crystal & symmetry & case & theory & result \\
\hline
MoMn2Si & #12 & - & DFT-r2SCAN & bulk modulus 277 GPa \\
SrHf7C8 & #69 & dopants close together & DFT (LDA) & density of states within about 0.4 eV of the Fermi level 0.297 states/eV per atom \\
BaZrN2 & P4/nmm & (100) surface, 4.1 Å film & DFT-r2SCAN & ionization energy 2.82 eV \\
TiSi3TaC5 & P3m1 & W substituting for Ta, 1 in 4 & DFT-r2SCAN & substitution energy 0.88 eV \\